DFT results

a free-standing (111) film of 6 cation layers cut from polar orthorhombic (Pca21) Hf0.5Zr0.5O2, polar axis c, Hf and Zr in alternate planes, with 1 × (OH⁻ added on the positive face and H⁺ added on the negative face), doped with 1 Sr for Hf and 1 O vacancy per 45 Å² cell, dopants in the outermost cation layer at the polarization's negative face by r²SCAN+rVV10 (remark: not checked against measurements; includes a lasting rearrangement of the host) -> mean effective coordination number of Sr 6.6, mean bond length of Sr 2.504 Å, mean Bader charge of Sr 1.64 e, shortest distance from Sr to O vacancy 1.92 Å, mean change in the bond vectors far from the dopants 0.00 Å